| Compound | Symmetry | Method | Result | measured |
|---|---|---|---|---|
| zinc-blende CdS | F-43m | r²SCAN | density-of-states mass of the electrons 0.16 mₑ; electron mass in the lightest direction 0.17 mₑ; electron mass in the heaviest direction 0.17 mₑ; electrons' distance to the next band at their edge 5.00 eV; density-of-states mass of the holes 2.36 mₑ; hole mass in the lightest direction 0.88 mₑ | CdS (P63mc): electron mass = 0.2 m_e (at Γ), hole mass = 0.8 m_e (300 K) |
| hexagonal Ba3BiP (barium bismuth phosphide) | P-6m2, #187 | r2SCANh | volume 41 Å³ per atom | - |